Within B1WC, C₁₆H₁₄IN₃S₂ [P1] (at p = 3 GPa) is found to have a computed smallest valence-to-conduction band gap at the same k-point of 3.625 eV.